formula	system	method	Bader charge of Pb [e]	Hirshfeld moment of Pb [μB]	net spin moment [μB]	shortest Pb-Se distance [Å]	shortest Pb-Pt distance [Å]
one Pb atom on free-standing monolayer 1T-PtSe2 with one Se vacancy in the upper face	where it lands from below	r²SCAN+rVV10	0.86	0.00	0.0	2.76	2.88